First-principles data

1. wurtzite AlN in P63mc, Hf on Al's site next to a vacancy of N, charge -1, spin 1/2, about C1 symmetry: PBEsol on HSE06 geometries total spin population on the Al atoms 0.44 electrons, total spin population on the Hf atoms 0.30 electrons, total spin population on the N atoms 0.26 electrons
2. sapphire (Al2O3), Os atom occupying an Al lattice site (OsAl), charge state +1, total spin 1, approximate point group C1: HSE06 (remark: not fully relaxed) total spin population on the Al atoms 0.03 electrons, total spin population on the O atoms 0.47 electrons, total spin population on the Os atoms 1.49 electrons